When Mn3Co2NiSi6 [Cmmm] is calculated with MACE-MPA-0 (machine-learned potential), the polycrystalline shear modulus in the Voigt-Reuss-Hill approximation is 77.08 GPa, the aggregate Young's modulus Y (VRH) is 197.5 GPa, the ν (Hill average) is 0.281, the longitudinal sound velocity v_l (polycrystalline) is 6.887 km s⁻¹, the polycrystalline shear wave velocity is 3.800 km s⁻¹ and the Θ_D (elastic) is 533.2 K. When CrMnS2 [Imm2] is calculated with MACE-MPA-0 (machine-learned potential), the polycrystalline shear modulus in the Voigt-Reuss-Hill approximation is 27.08 GPa, the aggregate Young's modulus Y (VRH) is 67.39 GPa, the ν (Hill average) is 0.244, the longitudinal sound velocity v_l (polycrystalline) is 4.263 km s⁻¹, the polycrystalline shear wave velocity is 2.480 km s⁻¹ and the Θ_D (elastic) is 324.2 K. When LuOBiS2 [P4/nmm] is calculated with MACE-MPA-0+D3(BJ) (machine-learned potential), the polycrystalline shear modulus in the Voigt-Reuss-Hill approximation is 23.13 GPa, the aggregate Young's modulus Y (VRH) is 62.15 GPa, the elastic constant C11 is 137.5 GPa, the elastic constant C12 is 68.58 GPa, the elastic constant C13 is 35.59 GPa and the elastic constant C33 is 79.17 GPa. When CdZn5S3Se3 [P3m1] is calculated with Stillinger-Weber (force field), the polycrystalline shear modulus in the Voigt-Reuss-Hill approximation is 34.63 GPa, the aggregate Young's modulus Y (VRH) is 89.91 GPa, the elastic constant C11 is 118.2 GPa, the elastic constant C12 is 50.10 GPa, the elastic constant C13 is 49.27 GPa and the elastic constant C33 is 135.2 GPa.